DFT results

formula & space group & system & functional & remark & result \\
\hline
LaAu$_{5}$ & P6/mmm & - & HSE06 & - & electronic DOS in a window of about ±0.4 eV centered on the Fermi energy 0.434 states/eV per atom \\
CsFe$_{2}$S$_{3}$ & C2/m & neutral missing Cs atom, 24-atom supercell & HSE06 & doubtful & highest spin moment of any atom 3.113 μB \\
Mg$_{3}$RhPt$_{2}$ & P$\bar{3}$m1 & neutral missing Pt atom (site 2 of 3), relative to the pure elements, supercell of 48 atoms & PBEsol & - & ΔE$_{f}$ 1.75 eV \\
SrMnNiGe$_{2}$ & I$\bar{4}$m2 & (100) surface, slab thickness = 6.2 Å & PBEsol+DMFT & - & highest long-lived on-site d-electron moment in the paramagnetic (PM) phase 3.317 μB; largest instantaneous d-shell magnetic moment 3.487 μB \\
LiZrPdIn & F$\bar{4}$3m & - & r2SCAN & - & lattice parameter along the a axis 6.510 Å \\
YGeS & I4/mmm & - & LDA & - & electronic DOS in a window of about ±0.4 eV centered on the Fermi energy 0.384 states/eV per atom \\
CaPdAs$_{2}$ & Cmcm & (001) surface, slab thickness = 6.9 Å & HSE06 & doubtful: it includes the strain energy of another functional's geometry & γ$_{surf}$ 0.54 J m-2 \\
CsKMgSnS$_{4}$ & I222 & - & HSE06 & - & volume per atom 28.3 A^3/atom \\
ZrTiMoPd & F$\bar{4}$3m & neutral missing Ti atom, relative to the pure elements, supercell of 32 atoms & rev-vdW-DF2 & doubtful: it includes the strain energy of another functional's geometry & ΔE$_{f}$ 3.61 eV \\
Hf$_{2}$ZrS$_{4}$Se$_{2}$ & C2 & two-dimensional (2D) nanosheet, 2 ML & MGGAC & - & theoretical band gap E$_{g}$ 1.55 eV \\
WMo3S2Te6 & Pmm2 & - & r²SCAN+rVV10 & - & lattice parameter along the a axis 3.451 Å; b 13.97 Å; unit-cell edge length c 5.970 Å \\
CsAgBr$_{2}$ & P4/nmm & (100) surface, slab thickness = 10.4 Å & PBEsol & - & electron affinity 3.24 eV \\